Calculated properties

We ran hybrid DFT (HSE06) on Sr2SnAs2 (space group Immm) (remark: doubtful: it includes the strain energy of another functional's geometry) and found that its E_form is -0.87 eV atom⁻¹.